PBEsol predicts that the band of the O-H stretch of weakly hydrogen-bonded OH bonded to Si and Zn (one mode per cell) at the reacting site before the step Zn-O-H* + Hf(NMe2)4 → Zn-O-Hf(NMe2)3* + HNMe2 (earlier: ZnMe2 binds at O-H and loses Me as CH4, then H2O replaces the grafted group's Me with OH, releasing CH4) on α-cristobalite SiO2(101) with 4.9 single silanols per nm² (1.6 nm² cell) has a mean length of the bonds involved in the stretch of 0.985 Å.